According to PBEsol+DMFT, defect chalcopyrite cobalt thiogallate has a maximum dynamically screened moment of a d shell in the paramagnetic state of 2.777 μB and a max. d-shell μ_inst of 2.828 μB.
According to PBEsol+DMFT, MnAl [Pm-3m] has a maximum dynamically screened moment of a d shell in the paramagnetic state of 2.488 μB and a max. d-shell μ_inst of 2.917 μB.
At the PBEsol+DMFT level, Ti2MoWCo6Pt6 [I-42m] shows a maximum dynamically screened moment of a d shell in the paramagnetic state of 1.019 μB, a max. d-shell μ_inst of 1.790 μB and a quasiparticle mass enhancement 1/Z of 1.961.
According to PBEsol+DMFT, α-TiAu has a maximum dynamically screened moment of a d shell in the paramagnetic state of 0.091 μB, a max. d-shell μ_inst of 1.657 μB and a quasiparticle mass enhancement 1/Z of 1.157.